{"formula": "amorphous InGaZnO_x (In/Ga/Zn molar ratio 3/1/1)", "case": "O atom (neighbours In at 2.11 Å (which has 6 O), In at 2.13 Å (4 O), In at 2.26 Å (5 O); 2.68 Å from the defect) at an O vacancy (charge +1; the missing O was bonded to 3 In; nearest metals In at 2.1 Å, In at 2.1 Å, In at 2.1 Å, Ga at 3.5 Å and In at 3.8 Å)", "xc": "HSE06 on r2SCAN geometries", "remark": "a learned potential made the glass; this form is never the stable one in HSE06", "s contribution to the local spin moment in the PAW sphere [electrons]": 0.009, "α minus β p-electron population in the atom's PAW sphere [electrons]": 0.068}
{"formula": "non-crystalline Ga-Zn oxide of metal composition Ga:Zn = 1:5", "case": "Ga atom (neighbours O at 1.82, 1.84, 1.88 and 1.93 Å; nearest metal Zn at 3.03 Å; 4.77 Å from the defect) at an O vacancy (charge +1; the missing O was bonded to 2 Ga and 1 Zn; nearest metals Ga at 1.8 Å, Ga at 2.0 Å, Zn at 2.6 Å, Zn at 3.0 Å and Zn at 3.4 Å)", "xc": "LAK on r2SCAN geometries", "remark": "a learned potential made the glass; this form is never the stable one in HSE06", "s contribution to the local spin moment in the PAW sphere [electrons]": 0.003, "α minus β p-electron population in the atom's PAW sphere [electrons]": 0.005, "d-orbital spin population in the atom's PAW sphere [electrons]": 0.001}
{"formula": "amorphous In-Ga-Zn oxide (In:Ga:Zn = 1:3:2)", "case": "O atom (neighbours Ga at 1.85 Å (which has 3 O), Zn at 2.01 Å (4 O), In at 2.05 Å (4 O); 2.82 Å from the defect) at an O vacancy holding one H (charge 0; as H on metal; the missing O was bonded to 2 Ga and 1 Zn; nearest metals Ga at 1.7 Å, Zn at 2.0 Å, Ga at 2.8 Å, Ga at 3.3 Å and Ga at 3.3 Å)", "xc": "LAK on r2SCAN geometries", "remark": "a learned potential made the glass; it may ionize in a larger cell; this form is never the stable one in HSE06", "s contribution to the local spin moment in the PAW sphere [electrons]": 0.008, "α minus β p-electron population in the atom's PAW sphere [electrons]": 0.108}
{"formula": "amorphous form of InGaZnO4", "case": "H atom (neighbours Zn at 1.62 Å (which has 2 O); nearest O at 2.93 and 2.94 Å; H at 1.80 Å) with the most spin in its sphere at an O vacancy holding two H (charge +1; as two H on metals; the missing O was bonded to 1 Ga and 2 Zn; nearest metals Zn at 1.7 Å, Zn at 2.6 Å, Ga at 3.5 Å, Zn at 3.5 Å and Zn at 3.5 Å)", "xc": "HSE06 on r2SCAN geometries", "remark": "a learned potential made the glass; this form is never the stable one in HSE06", "s contribution to the local spin moment in the PAW sphere [electrons]": 0.198}
{"formula": "non-crystalline In-Zn oxide of metal composition In:Zn = 1:2", "case": "In atom (neighbours O at 2.08, 2.16, 2.18, 2.21, 2.28 and 2.31 Å; nearest metal Zn at 3.04 Å; 4.99 Å from the defect) at an O vacancy (charge +1; the missing O was bonded to 4 Zn; nearest metals Zn at 1.9 Å, Zn at 1.9 Å, Zn at 2.0 Å, Zn at 2.4 Å and Zn at 3.4 Å)", "xc": "HSE06 on r2SCAN geometries", "remark": "a learned potential made the glass; it may ionize in a larger cell; this form is never the stable one in HSE06", "s contribution to the local spin moment in the PAW sphere [electrons]": 0.003, "α minus β p-electron population in the atom's PAW sphere [electrons]": 0.001, "d-orbital spin population in the atom's PAW sphere [electrons]": 0.001}
{"formula": "amorphous InGaZnO_x (In/Ga/Zn molar ratio 3/2/1)", "case": "In atom (neighbours O at 2.01, 2.13, 2.19 and 2.22 Å; nearest metal Ga at 2.86 Å; 1.91 Å from the defect) with the most spin in its sphere at an O vacancy (charge +1; the missing O was bonded to 3 In and 1 Ga; nearest metals In at 1.9 Å, In at 2.3 Å, In at 2.5 Å, Ga at 2.8 Å and In at 3.8 Å)", "xc": "r2SCAN meta-GGA", "remark": "a learned potential made the glass; it may ionize in a larger cell; this form is never the stable one in HSE06", "s contribution to the local spin moment in the PAW sphere [electrons]": 0.073, "α minus β p-electron population in the atom's PAW sphere [electrons]": 0.052, "d-orbital spin population in the atom's PAW sphere [electrons]": 0.008}
{"formula": "amorphous InGaZnO_x (In/Ga/Zn molar ratio 2/3/1)", "case": "O atom (neighbours Zn at 1.98 Å (which has 4 O), In at 2.01 Å (3 O), In at 2.11 Å (5 O); 3.01 Å from the defect) at an O vacancy (charge +1; the missing O was bonded to 3 In; nearest metals In at 1.7 Å, In at 2.2 Å, In at 2.3 Å, Ga at 3.1 Å and Zn at 3.4 Å)", "xc": "LAK on r2SCAN geometries", "remark": "a learned potential made the glass; this form is never the stable one in HSE06", "s contribution to the local spin moment in the PAW sphere [electrons]": 0.005, "α minus β p-electron population in the atom's PAW sphere [electrons]": 0.044}
{"formula": "non-crystalline Ga-Zn oxide of metal composition Ga:Zn = 5:1", "case": "O atom (neighbours Ga at 1.84 Å (which has 4 O), Ga at 1.89 Å (3 O), Ga at 1.91 Å (5 O); 3.19 Å from the defect) at an O vacancy (charge +1; the missing O was bonded to 1 Ga and 2 Zn; nearest metals Ga at 1.9 Å, Zn at 2.3 Å, Zn at 2.5 Å, Ga at 3.3 Å and Ga at 3.5 Å)", "xc": "HSE06 on r2SCAN geometries", "remark": "a learned potential made the glass; this form is never the stable one in HSE06", "s contribution to the local spin moment in the PAW sphere [electrons]": 0.007, "α minus β p-electron population in the atom's PAW sphere [electrons]": 0.041}
{"formula": "amorphous InGaZnO_x (In/Ga/Zn molar ratio 1/1/4)", "case": "In atom (neighbours O at 2.07, 2.12, 2.13, 2.16 and 2.29 Å; nearest metal Zn at 3.11 Å; 5.38 Å from the defect) at an O vacancy holding one H (charge 0; as H on metal; the missing O was bonded to 2 Ga and 2 Zn; nearest metals Zn at 1.4 Å, Ga at 1.9 Å, Ga at 2.3 Å, Zn at 2.6 Å and Zn at 3.0 Å)", "xc": "r2SCAN meta-GGA", "remark": "a learned potential made the glass; this form is never the stable one in HSE06", "s contribution to the local spin moment in the PAW sphere [electrons]": -0.001, "α minus β p-electron population in the atom's PAW sphere [electrons]": -0.002, "d-orbital spin population in the atom's PAW sphere [electrons]": 0.000}
{"formula": "amorphous Ga-Zn oxide (Ga:Zn = 1:2)", "case": "Ga atom (neighbours O at 1.86, 1.88 and 1.94 Å; nearest metal Zn at 3.17 Å; 1.72 Å from the defect) with the most spin in its sphere at an O vacancy (charge +1; the missing O was bonded to 2 Ga and 2 Zn; nearest metals Ga at 1.7 Å, Zn at 2.4 Å, Zn at 2.7 Å, Ga at 2.9 Å and Zn at 3.3 Å)", "xc": "HSE06 on r2SCAN geometries", "remark": "a learned potential made the glass; it may ionize in a larger cell; this form is never the stable one in HSE06", "s contribution to the local spin moment in the PAW sphere [electrons]": 0.193, "α minus β p-electron population in the atom's PAW sphere [electrons]": 0.123, "d-orbital spin population in the atom's PAW sphere [electrons]": 0.000}
{"formula": "non-crystalline Ga-Zn oxide of metal composition Ga:Zn = 1:1", "case": "O atom (neighbours Ga at 1.87 Å (which has 4 O), Ga at 1.89 Å (3 O), Zn at 2.01 Å (5 O); 3.03 Å from the defect) at an O vacancy holding one H (charge 0; as H on metal; the missing O was bonded to 1 Ga and 3 Zn; nearest metals Zn at 1.7 Å, Zn at 2.0 Å, Ga at 2.2 Å, Zn at 2.7 Å and Ga at 3.3 Å)", "xc": "r2SCAN meta-GGA", "remark": "a learned potential made the glass; this form is never the stable one in HSE06", "s contribution to the local spin moment in the PAW sphere [electrons]": 0.011, "α minus β p-electron population in the atom's PAW sphere [electrons]": 0.115}
{"formula": "amorphous InGaZnO_x (In/Ga/Zn molar ratio 5/1/6)", "case": "H atom (neighbours Zn at 1.78 Å (which has 4 O), Zn at 1.91 Å (4 O), In at 2.09 Å (5 O), Zn at 2.15 Å (5 O); nearest O at 2.14 and 2.27 Å) with the most spin in its sphere at interstitial H (charge 0; as H on metal; nearest metals Zn at 1.8 Å, Zn at 1.9 Å, In at 2.1 Å, Zn at 2.1 Å and In at 3.2 Å)", "xc": "r2SCAN meta-GGA", "remark": "a learned potential made the glass; the structure isn't a minimum in HSE06; this form is never the stable one in HSE06", "s contribution to the local spin moment in the PAW sphere [electrons]": 0.173}
{"formula": "amorphous Ga2O3", "case": "O atom (neighbours Ga at 1.86 Å (which has 5 O), Ga at 1.90 Å (4 O), Ga at 1.95 Å (4 O); 2.54 Å from the defect) at interstitial H (charge 0; as H on metal; nearest metals Ga at 1.8 Å, Ga at 2.3 Å, Ga at 2.7 Å, Ga at 3.0 Å and Ga at 3.0 Å)", "xc": "LAK on r2SCAN geometries", "remark": "a learned potential made the glass; this form is never the stable one in HSE06", "s contribution to the local spin moment in the PAW sphere [electrons]": 0.005, "α minus β p-electron population in the atom's PAW sphere [electrons]": 0.042}
{"formula": "amorphous In-Ga-Zn oxide (In:Ga:Zn = 1:4:1)", "case": "Ga atom (neighbours O at 1.80, 1.80, 1.89 and 1.89 Å; nearest metal Ga at 3.06 Å; 4.73 Å from the defect) at an O vacancy (charge +1; the missing O was bonded to 1 In, 1 Ga and 1 Zn; nearest metals In at 2.0 Å, Ga at 2.1 Å, Zn at 2.2 Å, Ga at 3.3 Å and Ga at 3.7 Å)", "xc": "LAK on r2SCAN geometries", "remark": "a learned potential made the glass; this form is never the stable one in HSE06", "s contribution to the local spin moment in the PAW sphere [electrons]": 0.003, "α minus β p-electron population in the atom's PAW sphere [electrons]": 0.003, "d-orbital spin population in the atom's PAW sphere [electrons]": 0.001}
{"formula": "amorphous InGaZnO_x (In/Ga/Zn molar ratio 1/3/6)", "case": "Ga atom (neighbours O at 1.91, 1.92 and 1.93 Å; H at 1.73 Å; nearest metal Zn at 2.61 Å; 1.73 Å from the defect) with the most spin in its sphere at an O vacancy holding one H (charge 0; as H on metal; the missing O was bonded to 2 Ga and 1 Zn; nearest metals Ga at 1.8 Å, Zn at 2.0 Å, Ga at 2.4 Å, Zn at 2.5 Å and Zn at 3.1 Å)", "xc": "LAK on r2SCAN geometries", "remark": "a learned potential made the glass; it may ionize in a larger cell; this form is never the stable one in HSE06", "s contribution to the local spin moment in the PAW sphere [electrons]": 0.057, "α minus β p-electron population in the atom's PAW sphere [electrons]": 0.080, "d-orbital spin population in the atom's PAW sphere [electrons]": 0.016}